Simulation summary

With r²SCAN, we obtain for tetragonal Mg5Se4Te (I4/mmm, No. 139) a median energy of the optical transitions of 5.947 eV.